Simulation summary

When V_B–Si_B in BN (boron nitride) in F-43m (charge 0, spin 1, about Cs symmetry, nucleus: B with 4 N at 1.52 to 1.59 Å, 3.06 Å from the atom with the most spin, mean of 2 alike) is calculated with HSE06 hybrid DFT, the ¹¹B quadrupolar coupling constant C_Q is -0.49 MHz, the quadrupole asymmetry parameter is 0.62, the site spin magnetisation (Voronoi-cell integration) is -0.001 electrons, the integrated s spin density inside the atomic PAW sphere is -0.003 electrons and the net p-electron spin within the atom's projector augmented-wave sphere is -0.006 electrons.